First-principles data

amorphous SiO2 with 4.1 OH per nm², reaction O-H* + Zr(NMe2)4 → O-Zr(NMe2)3* + HNMe2 (first ligand exchange), 1.45 nm² cell; r2SCAN+rVV10 (remark: one patch of a glass that a learned potential made; other bonds change too; the saddle covers only a later part of the step; charges from the smooth valence density); QTAIM charge on the reacting O atom at the transition state -1.55 e; QTAIM charge on the reacting H atom at the transition state 0.46 e; QTAIM charge on the reacting Zr atom at the transition state 2.41 e; QTAIM charge on the reacting N atom at the transition state -1.21 e
bare amorphous HfO2, etch step *HfBr3 + HBr(g) → *HfBr3-Br + H (on 1 O), where Br is shared with Hf and Hf (HBr splitting its H-Br bond; once the site has reacted with 3 HBr), 1.19 nm² cell; r2SCAN+rVV10 (remark: one patch of a glass that a learned potential made; the saddle covers only a later part of the step; the saddle may be that of another motion); net Bader charge on the reacting O atom at the saddle point -1.25 e; net Bader charge on the reacting Hf atom at the saddle point 2.46 e; net Bader charge on the reacting Br atom at the saddle point -0.66 e; net Bader charge on the reacting H atom at the saddle point 0.62 e
hydroxylated hexagonal La2O3(0001), with 10.0 OH per nm², reaction O-H* + O-Zr(NEtMe)3* → (O)2Zr(NEtMe)2* + HNEtMe (later ligand exchange; following O-H* + Zr(NEtMe)4 → O-Zr(NEtMe)3* + HNEtMe; the grafted Zr is bonded to one O and one OH of the surface), 1.20 nm² cell; r2SCAN+rVV10; q_Bader of the reacting O atom at the TS -1.37 e; q_Bader of the reacting H atom at the TS 0.54 e; q_Bader of the reacting Zr atom at the TS 2.56 e; q_Bader of the reacting N atom at the TS -1.21 e
clean monoclinic WO3(001) surface, etch step HCl(g) → Cl (on 1 W) + H (on 1 O) (HCl splitting its H-Cl bond, starting over W and O), A = 1.08 nm² per surface cell; r2SCAN+rVV10; net Bader charge on the reacting O atom at the saddle point -0.93 e